Measurements on unstrained FeVO3 (phase not stated) find a saturation moment per atom of 0.03 μB (4.2 K, at 11 kG, weak net moment, vibrating coil magnetometer). According to r2SCAN, FeVO3 (space group R3c, #161) (biaxially strained by -1.5% in the (0001) plane) has a net magnetic moment of 1.14 μB/atom.
According to PBEsol, RbKCd2F6 (space group Fm-3m) has a volume of 17.0 Å³/atom.